Simulation summary

Q: What does HISS + transition-state theory with r2SCAN prefactors give for H interstitial in amorphous In-W-O (In:W = 14:1) (number of atoms: 156, sample index: 3) (remark: a learned potential made the glass; the activation energy is too high, to judge by measurements on In-Ga-Zn oxides)?
A: The Ea(D) of the defect (q = +1, 100–400 °C) is 1.46 eV and the log10 of the Arrhenius prefactor of the diffusivity in cm²/s for charge +1 between 100 and 400 °C is -1.3.

Q: What does HSE06 + transition-state theory with r2SCAN prefactors give for interstitial H in amorphous In-Ga-Sn oxide (In:Ga:Sn = 4:1:1) (155-atom sample no. 6) (remark: a learned potential made the glass; the activation energy is too high, to judge by measurements on In-Ga-Zn oxides)?
A: The Ea(D) of the defect (q = +1, 100–400 °C) is 1.54 eV and the log10 of the Arrhenius prefactor of the diffusivity in cm²/s for charge +1 between 100 and 400 °C is -0.7.

Task: estimate the HSE06 + transition-state theory with r2SCAN prefactors result for H interstitial in amorphous In-Si-O (In:Si = 5:1) (number of atoms: 155, sample index: 5) (remark: a learned potential made the glass; the activation energy is too high, to judge by measurements on In-Ga-Zn oxides).
Answer: Ea(D) of the defect (q = +1, 100–400 °C) 1.16 eV and log10 of the Arrhenius prefactor of the diffusivity in cm²/s for charge +1 between 100 and 400 °C -1.3

Task: estimate the HISS + transition-state theory with r2SCAN prefactors result for H interstitial in amorphous In-Si-O (In:Si = 14:1) (number of atoms: 152, sample index: 3) (remark: a learned potential made the glass; the activation energy is too high, to judge by measurements on In-Ga-Zn oxides).
Answer: Ea(D) of the defect (q = +1, 100–400 °C) 1.28 eV and log10 of the Arrhenius prefactor of the diffusivity in cm²/s for charge +1 between 100 and 400 °C -1.3